First-principles data

[binary-encounter-Bethe (BEB) theory on Hartree-Fock orbitals with an ωB97M-V threshold] gaseous CCl2I2, name: dichlorodiiodomethane (remark: not checked against measurements): Maxwellian-averaged ionization rate coefficient at an electron temperature of 2 eV = 6.5e-16 m³/s, Maxwellian-averaged ionization rate coefficient at an electron temperature of 3 eV = 5e-15 m³/s, Maxwellian-averaged ionization rate coefficient at an electron temperature of 5 eV = 3e-14 m³/s, Maxwellian-averaged ionization rate coefficient at an electron temperature of 10 eV = 1.4e-13 m³/s
[harmonic transition-state theory on r2SCAN+rVV10//rev-vdW-DF2] Al/Ir-terminated IrAl(110): AlH(N(CH3)2)* -> AlH* + N(CH3)2* (remark: the same calculation in rev-vdW-DF2 missed its lab check on barriers; the barrier may be far too high, as the path may not begin at the reactant's lowest pose): log10 kb (s⁻¹ per site, unit coverages) at 300 °C = 9.8
[r2SCAN + transition-state theory] hydrogen interstitial (H_i) in a-In-Ga-Zn-O with In:Ga:Zn = 1:1:2 (remark: a learned potential made the glass; the activation energy is too high, to judge by measurements): standard deviation over samples of the activation energy of the defect's diffusivity at charge +1, 100 to 400 °C = 0.15 eV
[harmonic transition-state theory on r2SCAN+rVV10//rev-vdW-DF2] conversion of adsorbed TiCl4 and adsorbed hydrogen into adsorbed TiCl3 and adsorbed HCl on N/Ti-terminated TiN(100) (remark: the same calculation in rev-vdW-DF2 missed its lab check on barriers; the saddle is only one stage's, and another may be higher; freeing the products takes more than this barrier; DFT didn't follow the whole path; a reactant or product has no intact minimum): log10 k_fwd (s⁻¹ per site, unit coverages) at 200 °C = -10.8, log10 k_fwd (s⁻¹ per site, unit coverages) at 300 °C = -6.4, log10 k_fwd (s⁻¹ per site, unit coverages) at 400 °C = -3.4
[DFT (PBEsol)] O diffusion along the bcc Mo Σ5[001](310) STGB (remark: the same calculation in r2SCAN missed its lab check; the saddle lies below the minimum in this method, so it's no true barrier): activation energy in the easiest direction minus the bulk value = 0.94 eV, difference between grain-boundary and bulk activation energies plus segregation energy (lowest-barrier direction) = -1.28 eV
[optB88-vdW//r2SCAN+rVV10] clean (111) surface of copper, reaction MoCl5 → MoCl4* + Cl* at a full inhibitor layer of butylphosphonic acid (bound by BuPO3H2 → PC4H10O3* + ½ H2; 5.4 per nm²), 1.48 nm² periodic slab model (remark: not checked against measurements; a higher saddle may lie on the way; a lower path may exist; from a constrained structure, not a true saddle; the inhibitors move aside, over an unknown barrier; the top may be a constrained point on the way into the layer): apparent activation energy relative to the separated reactants = 2.50 eV, ΔETS, inhibited minus uninhibited surface, each at its best site = 4.94 eV
[ωB97M-V//ωB97X-D3(BJ)] gaseous MoO(OMe)2, name: dimethoxooxomolybdenum (remark: a ground state's spin is unsure): Mo 4d weight in the hole orbital created by vertical ionization = 69 %, Mo 5s weight in the hole orbital created by vertical ionization = 22 %, O 2p weight in the hole orbital created by vertical ionization = 6 %, root-mean-square radius of the orbital emptied on vertical ionisation = 1.4 Å
[r2SCAN+rVV10] (Y, Nb) co-doped monoclinic ZrO2 (P21/c) with 6.25% Y and 6.25% Nb on the cation sites, εxx = εyy = 0% referred to the polar phase's (001) plane, this phase's own lowest-energy orientation, one SQS realization, Zr28Y2Nb2O64: average AIM (Bader) charge of Y = 2.24 e, average AIM (Bader) charge of Zr = 2.68 e, average AIM (Bader) charge of Nb = 2.88 e, average AIM (Bader) charge of O = -1.33 e
[r2SCAN+rVV10] hydroxylated ZrO2 (monoclinic) (-111), 4.5 bridging OH/nm^2, reaction O-H* + O-HfCl3* → (O)2HfCl2* + HCl (later ligand exchange; following O-H* + HfCl4 → O-HfCl3* + HCl; the grafted Hf is bonded to two O and one OH of the surface), 1.33 nm² simulation cell (remark: this method missed its lab check on barriers; the saddle may be that of another motion): forward activation energy = 1.63 eV, energy barrier of the reverse surface reaction, from adsorbed products = 0.09 eV, overall energy barrier including desorption (largest rise from any state to a later one) = 2.21 eV
[rev-vdW-DF2] β-Si3N4(0001) with 6.0 NH2/nm² and 6.0 NH/nm², band of the symmetric N-H stretch of weakly hydrogen-bonded NH2 bonded to Si (2 modes per cell) at the reacting site after the step Mo(CO)6 → Mo(CO)5* + CO, slab model with a cell area of 1.5 nm² (remark: the product may have lower forms): mean bond length ⟨r⟩ of the stretching bonds = 1.019 Å
[r2SCAN with semicore states] amorphous oxide with a metal composition of In:Ga:Zn = 5:1:6, Zn atom (bonded to 3 O at 1.89 to 1.92 Å), no defects, quench #1 (remark: such values missed their lab check; a learned potential made the glass): ⁶⁷Zn quadrupolar coupling constant C_Q = 52.3 MHz
[DFT (r2SCAN)] oxygen vacancy with incorporated hydrogen near the interface of amorphous SiO2 on amorphous InGaZnO4, model 2, 6.6 Å from interface 1 on the amorphous InGaZnO4 side (remark: one site in one model; a nearby site is lower; a lower state of another sort isn't counted; a lower structure may be missing; the passivant doesn't stay bonded at the defect; includes a wider rearrangement of the stack; its depth differs with its charge; not checked against measurements): binding energy with respect to atomic H (positive = exothermic binding) at EF = EV of amorphous InGaZnO4 = 6.10 eV, binding energy with respect to atomic H (positive = exothermic binding) at EF = EV + Eg/2 of amorphous InGaZnO4 = 5.34 eV